Simulation summary

- Ni2CuGe4 (space group R-3m): SevenNet-0 (machine-learned potential) formation energy per atom -0.18 eV/atom
- Zr2TiS3Se3 (space group R3): r2SCAN+D3(BJ) median photon energy of the optical transitions 2.631 eV
- chalcopyrite MgGeP2, As-on-Ge substitution, site fraction 1/8: HSE06 computed maximum gap around the Fermi energy 1.348 eV, computed ε(lowest unoccupied) − ε(highest occupied) 0.000 eV; vs lab value: undoped MgGeP2 (sphalerite, F-43m): band gap 2.0 eV
- Ru2NiAgAl6 (space group Amm2), neutral Ru-site vacancy (next to 1 Ag, 9 Al and 4 Ru), 30-atom simulation cell: OFR2 density of states N(E) averaged over approximately E_F ± 0.4 eV 0.264 states/eV per atom